Calculated properties

Task: estimate the strained cells' stresses (r2SCAN+rVV10) result for AgGaTe2 (I-42d).
Answer: longitudinal modulus, as AMSET was given it 73 GPa

Task: estimate the strained cells' stresses (r2SCAN) result for AgZn3InS5 (P1).
Answer: longitudinal modulus, as AMSET was given it 99 GPa

Task: estimate the strained cells' stresses (r2SCAN) result for Cu2GaAlS4 (I-4).
Answer: longitudinal modulus, as AMSET was given it 139 GPa

Q: What does strained cells' stresses (r2SCAN+U) give for SrSCl (Immm)?
A: The longitudinal modulus, as AMSET was given it is 51 GPa.

Task: estimate the strained cells' stresses (r2SCAN) result for Ba3W2O9 (R-3c) (temperature: 900, bands: hse06, carriers: electrons, doping: 19).
Answer: longitudinal modulus, as AMSET was given it 111 GPa

Task: estimate the strained cells' stresses (r2SCAN) result for Ba3(AsO4)2 (R-3m).
Answer: longitudinal modulus, as AMSET was given it 126 GPa

Task: estimate the strained cells' stresses (r2SCAN+rVV10) result for ZnTe (F-43m).
Answer: longitudinal modulus, as AMSET was given it 86 GPa

Q: What does r2SCAN meta-GGA give for CuBS2 (I-42d) (temperature: 600, carriers: electrons, doping: 19)?
A: The longitudinal modulus, as AMSET was given it is 216 GPa.

Task: estimate the strained cells' stresses (r2SCAN+rVV10) result for RbPSe3 (P3121).
Answer: longitudinal modulus, as AMSET was given it 28 GPa

Q: What does strained cells' stresses (r2SCAN+rVV10) give for BiInS3 (Pnma) (temperature: 600, bands: hse06, carriers: holes, doping: 19)?
A: The longitudinal modulus, as AMSET was given it is 71 GPa.

Task: estimate the strained cells' stresses (r2SCAN) result for brownmillerite Sr2In2O5.
Answer: longitudinal modulus, as AMSET was given it 172 GPa

Task: estimate the strained cells' stresses (r2SCAN+rVV10) result for In4SnS8 (R3m).
Answer: longitudinal modulus, as AMSET was given it 90 GPa

Q: What does strained cells' stresses (r2SCAN) give for CaRh2O4 (Pnma)?
A: The longitudinal modulus, as AMSET was given it is 320 GPa.

Q: What does strained cells' stresses (r2SCAN+rVV10) give for RbBiS2 (R-3m)?
A: The longitudinal modulus, as AMSET was given it is 78 GPa.

Task: estimate the strained cells' stresses (r2SCAN) result for chalcopyrite AgAlTe2.
Answer: longitudinal modulus, as AMSET was given it 70 GPa

Q: What does strained cells' stresses (r2SCAN) give for ordered Mg0.5Cd0.5Te (P-4m2)?
A: The longitudinal modulus, as AMSET was given it is 57 GPa.

Q: What does strained cells' stresses (r2SCAN) give for Mg3HgO4 (Pmn21)?
A: The longitudinal modulus, as AMSET was given it is 168 GPa.

Q: What does strained cells' stresses (r2SCAN+rVV10) give for CuGa5Te8 (P-42m) (temperature: 600, bands: hse06, carriers: holes, doping: 19)?
A: The longitudinal modulus, as AMSET was given it is 70 GPa.

Q: What does strained cells' stresses (r2SCAN+rVV10) give for Pb2P2Se6 (P21/c) (temperature: 900, bands: hse06, carriers: electrons, doping: 19)?
A: The longitudinal modulus, as AMSET was given it is 57 GPa.

Task: estimate the strained cells' stresses (r2SCAN+rVV10) result for SbSiTe3 (R-3) (temperature: 600, bands: hse06, carriers: electrons, doping: 19).
Answer: longitudinal modulus, as AMSET was given it 43 GPa

Q: What does r2SCAN meta-GGA give for Ca3(BO3)P (P63/mmc) (temperature: 600, carriers: electrons, doping: 19)?
A: The longitudinal modulus, as AMSET was given it is 137 GPa.

Q: What does strained cells' stresses (r2SCAN) give for SrIn2N2 (R-3m)?
A: The longitudinal modulus, as AMSET was given it is 180 GPa.

Task: estimate the strained cells' stresses (r2SCAN) result for Al2Ge2O7 (C2/c).
Answer: longitudinal modulus, as AMSET was given it 211 GPa

Task: estimate the strained cells' stresses (r2SCAN+rVV10) result for Li2SnSeS2 (Cmc21).
Answer: longitudinal modulus, as AMSET was given it 52 GPa

Q: What does strained cells' stresses (r2SCAN) give for Sc2O3 (R-3c)?
A: The longitudinal modulus, as AMSET was given it is 308 GPa.

Task: estimate the strained cells' stresses (r2SCAN) result for CdSnO3 (Pnma).
Answer: longitudinal modulus, as AMSET was given it 296 GPa

Task: estimate the strained cells' stresses (r2SCAN+rVV10) result for AgBe2AlTe4 (I-42m).
Answer: longitudinal modulus, as AMSET was given it 91 GPa

Q: What does strained cells' stresses (r2SCAN+rVV10) give for Li2HgSiTe4 (I-42m)?
A: The longitudinal modulus, as AMSET was given it is 47 GPa.

Q: What does strained cells' stresses (r2SCAN+rVV10) give for HfSnS3 (Pnma) (temperature: 300, carriers: holes, doping: 19)?
A: The longitudinal modulus, as AMSET was given it is 61 GPa.

Task: estimate the strained cells' stresses (r2SCAN+rVV10) result for Sr3In2P4 (Pnnm) (temperature: 600, bands: hse06, carriers: electrons, doping: 19).
Answer: longitudinal modulus, as AMSET was given it 92 GPa

Q: What does strained cells' stresses (r2SCAN+rVV10) give for Cu2MgSnTe4 (I-42m) (temperature: 600, carriers: holes, doping: 19)?
A: The longitudinal modulus, as AMSET was given it is 76 GPa.

Task: estimate the strained cells' stresses (r2SCAN+rVV10) result for chalcopyrite BeSiAs2 (I-42d).
Answer: longitudinal modulus, as AMSET was given it 171 GPa